Simulation summary

- Y4NiAu3 (Pmm2): the bands' velocities (r2SCAN, with PBEsol's spin-orbit correction) plasma energy in r2SCAN 3.59 eV
- ScIrGe (Pnma): DFT (r2SCAN) plasma energy in r2SCAN 1.79 eV, resistivity at 300 K of a square wire 8 nm wide in r2SCAN 108.6 μΩ cm, phonon-limited resistivity at 77 K by Ziman's formula in r2SCAN 15.60 μΩ cm, Drude lifetime of the electrons at 300 K in r2SCAN 15.6 fs, rise of the phonon-limited resistivity with temperature at 300 K 0.363 % per K, ratio of the highest to the lowest resistivity by direction in r2SCAN 2.51
- SrZn5 (Pnma): DFT (r2SCAN) plasma energy in r2SCAN 3.81 eV, resistivity at 300 K of a square wire 8 nm wide in r2SCAN 56.0 μΩ cm, phonon-limited resistivity at 77 K by Ziman's formula in r2SCAN 6.92 μΩ cm, Drude lifetime of the electrons at 300 K in r2SCAN 9.1 fs, rise of the phonon-limited resistivity with temperature at 300 K in r2SCAN 0.351 % per K, ratio of the highest to the lowest resistivity by direction in r2SCAN 1.13
- Hf4InC2 (Cmcm): DFT (r2SCAN) plasma energy in r2SCAN 3.59 eV, resistivity at 300 K of a square wire 8 nm wide in r2SCAN 31.1 μΩ cm, phonon-limited resistivity at 77 K by Ziman's formula in r2SCAN 5.45 μΩ cm, Drude lifetime of the electrons at 300 K in r2SCAN 10.4 fs, rise of the phonon-limited resistivity with temperature at 300 K in r2SCAN 0.397 % per K, ratio of the highest to the lowest resistivity by direction in r2SCAN 2.47
- MAX-phase V2GaC: DFT (r2SCAN) plasma energy in r2SCAN 4.00 eV, resistivity at 300 K of a square wire 8 nm wide in r2SCAN 26.8 μΩ cm, phonon-limited resistivity at 77 K by Ziman's formula in r2SCAN 1.72 μΩ cm, Drude lifetime of the electrons at 300 K in r2SCAN 14.0 fs, rise of the phonon-limited resistivity with temperature at 300 K in r2SCAN 0.437 % per K, ratio of the highest to the lowest resistivity by direction in r2SCAN 2.46
- Y3HfAs4 (Cmmm): the bands' velocities (r2SCAN, with PBEsol's spin-orbit correction) plasma energy in r2SCAN 3.98 eV
- Th2Cu7Al3 (P2/m): DFT (r2SCAN) plasma energy in r2SCAN 4.05 eV, resistivity at 300 K of a square wire 8 nm wide in r2SCAN 36.4 μΩ cm, phonon-limited resistivity at 77 K by Ziman's formula in r2SCAN 4.16 μΩ cm, Drude lifetime of the electrons at 300 K 12.0 fs, rise of the phonon-limited resistivity with temperature at 300 K in r2SCAN 0.361 % per K, ratio of the highest to the lowest resistivity by direction in r2SCAN 1.25
- ScPtSi (Pnma): DFT (r2SCAN) plasma energy in r2SCAN 3.85 eV, resistivity at 300 K of a square wire 8 nm wide in r2SCAN 27.9 μΩ cm, phonon-limited resistivity at 77 K by Ziman's formula in r2SCAN 4.65 μΩ cm, Drude lifetime of the electrons at 300 K in r2SCAN 10.8 fs, rise of the phonon-limited resistivity with temperature at 300 K 0.370 % per K, ratio of the highest to the lowest resistivity by direction in r2SCAN 2.67